Calculated properties

Q: What does PBEsol+DMFT give for the (100) surface of TlFeS2 (C2/m) (10.1 Å film) (remark: not the ground state)?
A: The largest lasting moment of a d shell in the paramagnet is 0.797 μB, the largest instantaneous moment of a d shell is 1.970 μB and the mass enhancement of the quasiparticles is 1.843.

Task: estimate the DFT-r2SCAN result for the (110) surface of Ba4SrZn5 (P4/mmm) (11.2 Å film).
Answer: work function 2.53 eV